Simulation summary

According to PBEsol on r2SCAN geometries, the model's 2 O atoms bonded to three W in the amorphous SiO2 in a stack of amorphous SiO2 layer between (110)-oriented tungsten electrodes with an additional 1.8 oxygen atoms per square nanometre (remark: atoms' shifts narrowly missed their lab check; one small model of the interface; the stack has a lower, rebuilt form; the shift's zero is unsure by a few tenths of an eV) has an average O 1s binding energy shift without final-state screening, with zero at the mean line in amorphous SiO2 at a distance of 3 to 5.5 Å from the metal of 0.52 eV, a lowest O 1s binding energy shift without final-state screening, with zero at the mean line in amorphous SiO2 at a distance of 3 to 5.5 Å from the metal of 0.48 eV and a maximum O 1s initial-state CLS with respect to the average line position 3–5.5 Å from the metal in a-SiO2 of 0.56 eV.

At the optB86b-vdW level, few-layer WS2 (N = 4, stacking order AbA BcB CbC BcB) (bottom-up stacking notation, uppercase anions) (remark: not checked against measurements) shows a vertical distance between the adjacent surface atomic planes of layers 1 and 2, counted from the bottom of 3.066 angstrom, a vertical distance between the adjacent surface atomic planes of layers 2 and 3, counted from the bottom of 3.071 angstrom and a vertical distance between the adjacent surface atomic planes of layers 3 and 4, counted from the bottom of 3.074 angstrom.

At the r2SCAN-D4//ωB97X-D3(BJ) level, gaseous RuCpMe (name: (cyclopentadienyl)(methyl)ruthenium) (remark: not checked against measurements; a ground state's spin is unsure) shows an adiabatic electron affinity of 0.38 eV and an anion vertical detachment energy of 0.64 eV.

At the transition-state theory on optB88-vdW//r2SCAN+rVV10 level, the reaction GaMe3 → GaMe2* + Me* (GaMe3 = trimethylgallium) at a full inhibitor layer of aniline (bound by aniline → C6H6N* + ½ H2; 2.6 per nm²), less one molecule per cell, on bare Mo(110) (1.54 nm² cell, gas at 10 Pa) (remark: not checked against measurements; from a constrained structure, not a true saddle; the product can fall back, so it assumes a further step that takes 1 s; with estimated vibrations) shows a log10(net TOF / s⁻¹) at 150 °C, without competing reactions of 4.3, a log10(net TOF / s⁻¹) at 250 °C, without competing reactions of 4.1 and a log10(net TOF / s⁻¹) at 350 °C, without competing reactions of 2.9.